DFT results

- Fe3Ni [P2/m, no. 10]: DFT-PBEsol average DOS within approximately ±0.4 eV of the Fermi level 1.044 states/eV per atom, spin polarization around the Fermi energy -26.89 %, maximum local spin moment 2.489 μ_B
- La8AsTe4S3 [R-3m], Br substituting for S, 1 in 6: DFT (r2SCAN) average DOS within approximately ±0.4 eV of the Fermi level 0.487 states/eV per atom
- SrMg2Rh [Cmcm, no. 63], Ca_{Mg}, 1 of 16 replaced: DFT (r2SCAN) average DOS within approximately ±0.4 eV of the Fermi level 0.490 states/eV per atom
- Hf2GeSb [R3m, no. 160], Ga_{Sb}, 1 of 13 replaced: hybrid DFT (HSE06) average DOS within approximately ±0.4 eV of the Fermi level 0.425 states/eV per atom
- Zr8C4O3 [C2/m, no. 12]: DFT (LDA) average DOS within approximately ±0.4 eV of the Fermi level 0.347 states/eV per atom
- Y2NiZn7 [P-4m2, no. 115]: DFT-PBEsol average DOS within approximately ±0.4 eV of the Fermi level 0.598 states/eV per atom
- W2Mo4RuIr [Pmmm, no. 47]: hybrid DFT (HSE06) average DOS within approximately ±0.4 eV of the Fermi level 0.785 states/eV per atom, VRH shear modulus G 130.2 GPa, VRH Young's modulus 344.0 GPa, ν_H 0.321, polycrystalline P-wave velocity 5.875 km/s, transverse wave speed c_T in a polycrystalline solid 3.014 km/s
- CsCl-type CoSi [Pm-3m]: WC average DOS within approximately ±0.4 eV of the Fermi level 0.707 states/eV per atom, spin polarization around the Fermi energy -35.29 %, maximum local spin moment 0.472 μ_B
- Ge2Si3C5, Pb substituting for Si (site 2 of 3) in a sheet, 1 in 12: DFT (r2SCAN) average DOS within approximately ±0.4 eV of the Fermi level 0.115 states/eV per atom
- Rh3NiAl6 [P3m1, no. 156], neutral Ni_{Rh} (site 2 of 3), 30-atom host supercell: vdW-DF3-opt2 average DOS within approximately ±0.4 eV of the Fermi level 0.452 states/eV per atom
- quadruple perovskite CaMn3V4O12, Se_{O}, 1 of 24 replaced: SOGGA average DOS within approximately ±0.4 eV of the Fermi level 0.485 states/eV per atom, spin polarization around the Fermi energy 56.32 %, total spin magnetic moment of the cell 37.86 μ_B, maximum local spin moment 4.239 μ_B
- Au3Ag2 [I4/mmm, no. 139]: rMS-RPBEl average DOS within approximately ±0.4 eV of the Fermi level 0.247 states/eV per atom
- 211 MAX phase Ta2AlC: r2SCAN+SOC average DOS within approximately ±0.4 eV of the Fermi level 0.301 states/eV per atom
- Ba5GaSi2 [Fmmm, no. 69]: MS0 average DOS within approximately ±0.4 eV of the Fermi level 0.824 states/eV per atom
- MgSc3Ru2 [P4/mmm, no. 123]: DFT (r2SCAN) average DOS within approximately ±0.4 eV of the Fermi level 0.523 states/eV per atom
- Ti3Co3RuAl [C2221, no. 20]: DFT (r2SCAN) average DOS within approximately ±0.4 eV of the Fermi level 0.396 states/eV per atom, spin polarization around the Fermi energy 79.28 %, maximum local spin moment 1.213 μ_B, Ti3Ru4Al–Ti3Co4Al mixing energy (I4/mmm endmembers as reference) 17.35 meV/atom
- Ti8C5O3 [R-3m]: DFT-PBEsol average DOS within approximately ±0.4 eV of the Fermi level 0.349 states/eV per atom
- Ca3Mg4La [P4/mmm]: DFT-PBEsol average DOS within approximately ±0.4 eV of the Fermi level 0.943 states/eV per atom
- Zr2Nb2CN [P4mm, no. 99], vanadium atom occupying a niobium lattice site (next to 4 C and 1 N), 1 of 8 replaced: r2SCAN+D3(BJ)-ATM+SOC average DOS within approximately ±0.4 eV of the Fermi level 0.682 states/eV per atom
- Co2PtCu5 [Cmmm], Mn substituting for Co (next to 2 Co and 10 Cu), 1 in 8: DFT-PBEsol average DOS within approximately ±0.4 eV of the Fermi level 0.840 states/eV per atom, spin polarization around the Fermi energy -60.76 %, total spin magnetic moment of the cell 15.72 μ_B, maximum local spin moment 3.566 μ_B
- La3YIn4 [P4/mmm], neutral In-on-La antisite (8-fold site), 32-atom cell: DFT (LDA) average DOS within approximately ±0.4 eV of the Fermi level 0.756 states/eV per atom
- Sc2AgSi2 [P4/mbm, no. 127], neutral Xe_{i}, 30-atom host supercell: hybrid DFT (HSE06) average DOS within approximately ±0.4 eV of the Fermi level 0.304 states/eV per atom
- SrCeI4 [C2/c]: DFT (r2SCAN) average DOS within approximately ±0.4 eV of the Fermi level 0.438 states/eV per atom, spin polarization around the Fermi energy 71.95 %, maximum local spin moment 1.479 μ_B
- ScHf3Al8 [Cm, no. 8], Cd_{Al} (site 2 of 4), 1 of 24 replaced: DFT (r2SCAN) average DOS within approximately ±0.4 eV of the Fermi level 0.346 states/eV per atom